Crystal & Case & Theory & Remark & E$_{up}$ − E$_{down}$ per unit area [J/m^2] \\
\hline
shorted metal-ferroelectric-metal structure of Pca2_1 Hf$_{0.5}$Zr$_{0.5}$O$_2$(111) with Ru(0001) as top and bottom electrodes & 6 cation planes thick, ordered alloy, hcp Ru strained to fit the film, abrupt single-domain model, polarization counted from cubic fluorite, with Hf in place of all the outermost cations at its top interface & PBEsol with a finer k-mesh on r2SCAN+rVV10 geometries & not checked against measurements & -0.01 \\
a shorted capacitor of polar (Pca21) ZrO2 (001) on Ti-ended TiN(111) and under Mo(110) & 8 cation planes thick, rock-salt TiN and bcc Mo strained to fit the film, abrupt single-domain model, polarization counted from cubic fluorite & spin-polarized r2SCAN+rVV10 on geometries relaxed without spin & not checked against measurements & -0.69 \\
shorted metal-ferroelectric-metal structure of Pca2_1 Hf$_{0.5}$Zr$_{0.5}$O$_2$(001) with Mo(110) as top and bottom electrodes & 8 cation planes thick, ordered alloy, bcc Mo strained to fit the film, abrupt single-domain model, polarization counted from cubic fluorite, with Hf in place of all the outermost cations at its top interface & PBEsol with a finer k-mesh on r2SCAN+rVV10 geometries & not checked against measurements & -0.01 \\
shorted metal-ferroelectric-metal structure of Pca2_1 Hf$_{0.5}$Zr$_{0.5}$O$_2$(001) with W(110) as top and bottom electrodes & 8 cation planes thick, ordered alloy, bcc W strained to fit the film, abrupt single-domain model, polarization counted from cubic fluorite, with Sc in place of all the outermost cations and 1/2 O removed for each outermost cation at its top interface & PBEsol with a finer k-mesh on r2SCAN+rVV10 geometries & not checked against measurements & -0.30 \\